compound	system	theory	remark	isotropic 14N hyperfine splitting constant of the atom bearing the most spin density, in the +3 charge state [MHz]
vacant O site with 2 of the surrounding O atoms replaced by 2 N near the SiO₂/InGaZnO₄ interface (both amorphous, model 2)	0.5 Å into the amorphous InGaZnO4 from interface 2	HSE06 hybrid DFT	one site in one model; involves a charge at which two N have bonded as N2 or its anion; the defect moves or rebonds away from this site; this method missed its lab check	25.7